{"compound": "CH3O adsorbate on Ru(0001) with a preadsorbed chd density of 1.9 nm⁻²", "system": "1.59 nm² cell, chd: 1,3-cyclohexadiene", "method": "r2SCAN+rVV10//rev-vdW-DF2", "remark": "the same calculation in rev-vdW-DF2 missed its lab check on clean surfaces; the clean surface's cell may differ in width", "change in adsorbate binding energy from the clean surface (positive = weakened, negative = strengthened) [eV]": 0.17}